SiH3CH3* → CH3* + SiH3* over CsCl-type RuSi(110) terminated by Ru and Si, Si precoverage 14.4 nm⁻² (A = 0.97 nm²) was studied in optB88-vdW//rev-vdW-DF2 (remark: the same calculation in rev-vdW-DF2 missed its lab check on clean surfaces' barriers), where its forward activation barrier from the adsorbed reactant equals 2.08 eV and its Ea,app (from the gas-phase reactant) equals 1.71 eV.
Within r2SCAN+rVV10//rev-vdW-DF2, the reaction ScCp2Cl* → ScCp2* + Cl* on Al/Sc-terminated Al3Sc(111) precovered with 2.5 (Cp) per nm² (A = 2.03 nm²) (remark: the same calculation in rev-vdW-DF2 missed its lab check on clean surfaces' barriers; an adsorbed state may be short-lived; the surface itself rearranges) is found to have a forward activation barrier from the adsorbed reactant of 0.84 eV.
Within r2SCAN+rVV10//rev-vdW-DF2, the reaction CHCN* → CH* + CN* on Al/Cu-terminated η2-CuAl(001) (axes b < c < a) (remark: the same calculation in rev-vdW-DF2 missed its lab check) is found to have a forward activation barrier from the adsorbed reactant of 2.20 eV.
the reaction Rh(CH2CHCH2)(CO)2* → Rh(CH2CHCH)(CO)2* + H* on Si-terminated MnP-type RhSi(011) (axes b < a < c) precovered with 7.6 Cl per nm² (A = 1.58 nm²) was studied in r2SCAN+rVV10//rev-vdW-DF2 (remark: the same calculation in rev-vdW-DF2 missed its lab check on clean surfaces' barriers; the layer rearranges into a higher form than its reference, and a lower one may exist; the barrier may be too low, as DFT didn't follow the whole path), where its forward activation barrier from the adsorbed reactant equals 1.10 eV, its Ea,app (from the gas-phase reactant) equals -0.37 eV and its change in apparent activation energy relative to the clean surface, both measured from the gas phase equals 1.32 eV.
Within optB88-vdW//rev-vdW-DF2, the reaction Ni(cyclo[C(CHCH3)CHCHCHCH])* → Ni* + cyclo[C(CHCH3)CHCHCHCH]* on Ni/Si-terminated NiSi(010) (axes b < a < c) (remark: the same calculation in rev-vdW-DF2 missed its lab check; a bond is so stretched that an adsorbate may be little more than its pieces; the barrier may be far too high, as the path may not begin at the reactant's lowest pose; the path may not begin at the reactant's pose) is found to have a forward activation barrier from the adsorbed reactant of 0.90 eV.
Within rev-vdW-DF2, the reaction NiCp(NO)* → Ni(cyclo[CCHCHCHCH])(NO)* + H* on Ni-terminated δ-Ni2Si(100) (axes b < a < c) precovered with 5.7 CH3 per nm² (1.05 nm² cell) (remark: this method missed its lab check on clean surfaces' barriers; the layer rearranges into a higher form than its reference, and a lower one may exist) is found to have a forward activation barrier from the adsorbed reactant of 1.43 eV and an Ea,app (from the gas-phase reactant) of -0.04 eV.
Within rev-vdW-DF2, the reaction Ru(cymene)(tmm)* → Ru(cyclo[C(CH(CH3)2)CHCHC(CH2)CHCH])(tmm)* + H* on Ru(0001) precovered with 10.1 H per nm² (1.59 nm² cell, cymene: p-cymene, tmm: trimethylenemethane) (remark: this method missed its lab check on clean surfaces' barriers; the search may have missed a lower arrangement of the layer) is found to have a forward activation barrier from the adsorbed reactant of 0.30 eV.
Within r2SCAN+rVV10//rev-vdW-DF2, CH2C(C)C(C)CH2(ads) → CH2C(C)CC(ads) + CH2(ads) on mixed-terminated (Al/Ru) RuAl(110) (remark: the same calculation in rev-vdW-DF2 missed its lab check; the slab's lower magnetic state isn't used) is found to have a forward activation barrier from the adsorbed reactant of 1.40 eV.